Computed values

At the optB86b-vdW level, the magnesium tantalum niobium oxide MgTaNbO₆ (P-42₁m) shows a computed electronic band gap of 2.40 eV.